formula & symmetry & system & theory & electronic DOS in a window of about ±0.2 eV centered on the Fermi energy [states/eV per atom] \\
\hline
GaAl7 & Cmmm & -1% uniaxial strain along [010] & GGA-PBEsol & 0.419 \\